First-principles data

Diethylzinc adsorbed on a-HfO2 with an OH site density of 6.7 sites/nm² (cell footprint 1.19 nm²) was studied in r2SCAN+rVV10 (remark: one patch of a glass that a learned potential made), where its change in the surface-normal dipole moment per cell on adsorption, positive if its positive end is on the vacuum side equals -0.24 e Å, its zero-point vibrational energy correction to E_ads equals 0.01 eV and its ΔS_ads^harm at 250 °C, 1 bar equals -174 J/(mol K).
Within transition-state theory on rev-vdW-DF2//r2SCAN+rVV10, the reaction Mo(CO)6 → Mo(CO)5* + CO at a full inhibitor layer of octylphosphonic acid (bound by OctPO3H2 + NH2* → PC8H18O3* + NH3; 4.3 per nm²), less one molecule per cell, on amorphous Si3N4 surface with 4.3 NH2 nm⁻² and 4.3 NH nm⁻² (1.16 nm² supercell, gas pressure 10 Pa) (remark: not checked against measurements; a structure isn't fully relaxed; from a constrained structure, not a true saddle; its edge-sharing tetrahedra may be unusually reactive; one patch of a glass that a learned potential made; the reference layer relaxed to a lower form; the slab has a lower form; with estimated vibrations) is found to have a lg(k/s⁻¹) for the reaction starting from the adsorbed state, 250 °C of -45.3.
Within transition-state theory on rev-vdW-DF2//r2SCAN+rVV10, the reaction Ru(C5H5)* + H2 → RuH* + CpH on O-Ru(C5H5)*-bearing amorphous Al2O3 (7.2 OH per nm²) from O-H* + Ru(C5H5)2 → O-Ru(C5H5)* + C5H6 (1.11 nm² supercell, gas pressure 10 Pa) (remark: not checked against measurements; a bond of the adsorbed molecule is much longer than in the gas; a lower path may exist; one patch of a glass that a learned potential made; the product can fall back, so it assumes a further step that takes 1 s; the slab has a lower form; with estimated vibrations) is found to have a log₁₀ of the net reaction rate per surface site (s⁻¹) at 150 °C, side reactions ignored of -15.4, a log₁₀ of the net reaction rate per surface site (s⁻¹) at 250 °C, side reactions ignored of -14.6, a log₁₀ of the net reaction rate per surface site (s⁻¹) at 350 °C, side reactions ignored of -14.2 and a log₁₀ of the net reaction rate per surface site (s⁻¹) at 450 °C, side reactions ignored of -13.8.
Within r2SCAN+rVV10, H2 adsorbed on TiN(111) whose next N layer is entirely O, with one O in three carrying H, and with the surface product of O-H* + WF6 → O-WF5* + HF (cell footprint 0.93 nm²) (remark: not checked against measurements) is found to have an adsorption energy of the intact molecule, negative when bound of -0.10 eV.
The reaction N-H* + Hf(MeCp)2Me(OMe) → N-Hf(MeCp)2(OMe)* + CH4 (Hf(MeCp)2Me(OMe) = methoxo(methyl)bis(methylcyclopentadienyl)hafnium) on NH2- and H-passivated Si(100)-(2×1) with one of each on every dimer and the NH2 groups lined up on a single side of the row (1.18 nm² supercell, gas pressure 10 Pa) was studied in transition-state theory on r2SCAN+rVV10 (remark: this method missed its lab check on sticking probabilities; crowded by its periodic images), where its log₁₀ of the net reaction rate per surface site (s⁻¹) at 150 °C, side reactions ignored equals -7.4, its log₁₀ of the net reaction rate per surface site (s⁻¹) at 250 °C, side reactions ignored equals -6.8, its log₁₀ of the net reaction rate per surface site (s⁻¹) at 350 °C, side reactions ignored equals -6.3 and its log₁₀ of the net reaction rate per surface site (s⁻¹) at 450 °C, side reactions ignored equals -6.0.
HfCl4 adsorbed on a full inhibitor layer of aniline (bound by aniline → C6H6N* + ½ H2; 3.0 per nm²), less one molecule per cell, on clean (111) facet of Rh (cell footprint 0.99 nm²) was studied in transition-state theory on rev-vdW-DF2//r2SCAN+rVV10 (remark: not checked against measurements; its electronic state is in doubt; r2SCAN+rVV10's magnetism here may be an artefact; the inhibitors move aside, over an unknown barrier; with estimated vibrations), where its Arrhenius parameter Ea of molecular desorption at 250 °C equals 1.49 eV, its common logarithm of k_des in s⁻¹ for the molecularly adsorbed species leaving intact at 150 °C equals -0.3, its common logarithm of k_des in s⁻¹ for the molecularly adsorbed species leaving intact at 250 °C equals 3.1 and its common logarithm of k_des in s⁻¹ for the molecularly adsorbed species leaving intact at 350 °C equals 5.4.
The reaction MoCl5 → MoCl4* + Cl* (opening one of the surface's Si-O bonds) on Cl-covered α-cristobalite SiO2(101) (Cl coverage 4.9 nm⁻²) (1.63 nm² supercell, gas pressure 10 Pa) was studied in transition-state theory on rev-vdW-DF2//r2SCAN+rVV10 (remark: this method missed its lab check on sticking probabilities; a lower path may exist; with estimated vibrations), where its lg(k/s⁻¹) for the reaction starting from the adsorbed state, 250 °C equals -19.0.
Within transition-state theory on rev-vdW-DF2//r2SCAN+rVV10 (no better than guessing on published processes), the initial uptake of bis(N,N'-diisopropylacetamidinato)cobalt with no inhibitor on clean Ru(0001) vs. amorphous SiO2 with 4.1 OH/nm² (10 Pa precursor partial pressure) (remark: this method missed its lab check on sticking probabilities; first steps on ideal surfaces, not a film's selectivity; one patch of a glass that a learned potential made; the slab has a lower form; this approach missed its lab check on selectivity; uptake on Ru(0001) may be too high; uptake on SiO2 is rough) is found to have a log10 of the relative uptake rate on Ru(0001) versus SiO2 at 150 °C of 3.9, a log10 of the relative uptake rate on Ru(0001) versus SiO2 at 250 °C of 5.4 and a log10 of the relative uptake rate on Ru(0001) versus SiO2 at 350 °C of 6.4.
Within transition-state theory on rev-vdW-DF2//r2SCAN+rVV10, the reaction Ta(NtBu)(NMe2)3 → C10H26N4Ta* + H* (by C-H scission; Ta(NtBu)(NMe2)3 = (tert-butylimido)tris(dimethylamido)tantalum) on clean (111) facet of Cu (1.48 nm² supercell, gas pressure 10 Pa) (remark: this method missed its lab check on sticking probabilities) is found to have an Arrhenius activation energy of the reaction from the adsorbed state at 250 °C of 0.82 eV, a lg(k/s⁻¹) for the reaction starting from the adsorbed state, 250 °C of 6.2, a decadic logarithm of the reverse reaction rate constant, k in s⁻¹, at 250 °C of 9.1 and a log10 of the reactive sticking coefficient at 250 °C of -3.8.
Within transition-state theory on rev-vdW-DF2//r2SCAN+rVV10 (no better than guessing on published processes), the initial uptake of tricarbonyl(trimethylenemethane)ruthenium with no inhibitor on bare Cu(100) versus amorphous SiO2 with 4.1 OH per nm² (precursor at 10 Pa) (remark: this method missed its lab check on sticking probabilities; first steps on ideal surfaces, not a film's selectivity; one patch of a glass that a learned potential made; the limits are for a further step that takes 1 s or no time; the reference surface relaxed to a lower form; the slab has a lower form; this approach missed its lab check on selectivity; uptake on Cu(100) may be too high) is found to have a lower limit of log10 of the uptake-rate ratio Cu(100)/SiO2 at 250 °C of 4.9, a lower limit of log10 of the uptake-rate ratio Cu(100)/SiO2 at 350 °C of 2.3, a maximum log10 ratio of uptake rates, Cu(100) over SiO2, at 250 °C (upper bound) of 10.0 and a maximum log10 ratio of uptake rates, Cu(100) over SiO2, at 350 °C (upper bound) of 10.7.
Within transition-state theory on r2SCAN+rVV10, the reaction Ru(acac)3 → C15H20O6Ru* + H* (by C-H scission; Ru(acac)3 = tris(acetylacetonato)ruthenium) on clean (110) facet of W (1.48 nm² supercell, gas pressure 10 Pa) (remark: this method missed its lab check on sticking probabilities; a lower path may exist; assumes that the H is carried off; crowded by its periodic images; the adsorbed molecule has a nearly broken bond) is found to have a log₁₀ of the net reaction rate per surface site (s⁻¹) at 150 °C, side reactions ignored of -10.6, a log₁₀ of the net reaction rate per surface site (s⁻¹) at 250 °C, side reactions ignored of -5.8, a log₁₀ of the net reaction rate per surface site (s⁻¹) at 350 °C, side reactions ignored of -2.5 and a log₁₀ of the net reaction rate per surface site (s⁻¹) at 450 °C, side reactions ignored of -0.2.
The reaction Ru(chd)(CO)2* + H2 → RuH(CO)2(chd·H)* on hydroxylated monoclinic ZrO2(-111), with 4.5 bridging OH per nm², carrying the product of Ru(chd)(CO)3 → Ru(chd)(CO)2* + CO (cell footprint 1.33 nm²) was studied in r2SCAN+rVV10 (remark: not checked against measurements; other bonds change too; the path runs on past a lower product; the reference surface relaxed to a lower form), where its reaction energy with the products still adsorbed, referenced to the separated reactants equals 0.63 eV.
The reaction O-[C6H11]* + HfCl4 → O-HfCl3* + [C6H11]Cl at a full inhibitor layer of 3-hexyne (bound by hexyne + H* → C6H11*; 2.7 per nm²), less one molecule per cell, on model native oxide of W: a-WO3, 4.1 OH nm⁻² (cell footprint 1.46 nm²) was studied in HSE06-D3(BJ)//r2SCAN+rVV10 (remark: not checked against measurements; its electronic state is in doubt; one patch of a glass that a learned potential made; other bonds change too), where its reaction energy with the products still adsorbed, referenced to the separated reactants equals -1.02 eV and its E(separated products) − E(separated reactants) equals -0.38 eV.
Within r2SCAN+rVV10, (cyclopentadienyl)tris(dimethylamido)hafnium adsorbed on a full inhibitor layer of octylphosphonic acid (bound by OctPO3H2 → PC8H18O3* + ½ H2; 5.7 per nm²), less one molecule per cell, on bare Ru(0001) (1.57 nm² cell) (remark: the reference layer relaxed to a lower form) is found to have a closest-contact distance r_min from adsorbate H to inhibitor H of 2.29 angstrom, a h(Hf) of the precursor above the uppermost heavy atom of the unperturbed layer of 1.2 angstrom and a total Bader charge of the adsorbed molecule of 0.01 e.
RuO4 adsorbed on hydroxylated rutile SnO2(110) surface, terminal OH density 4.7 nm⁻² and bridging OH density 4.7 nm⁻² (cell footprint 1.29 nm²) was studied in ωB97M-V//r2SCAN+rVV10 (remark: not checked against measurements; sensitive to the slab's thickness), where its adsorption energy of the intact molecule, negative when bound equals -0.44 eV.
Within r2SCAN+rVV10, H2 adsorbed on amorphous TiO2 at 4.1 OH·nm⁻² bearing the O-Ru(C6H6)(chd·H)* species left when Ru(C6H6)(chd) reacts with O-H* and the H goes onto the chd ring (cell footprint 1.46 nm²) (remark: one patch of a glass that a learned potential made) is found to have a change in the surface-normal dipole moment per cell on adsorption, positive if its positive end is on the vacuum side of -0.01 e Å, a zero-point vibrational energy correction to E_ads of 0.06 eV and a ΔS_ads^harm at 250 °C, 1 bar of -75 J/(mol K).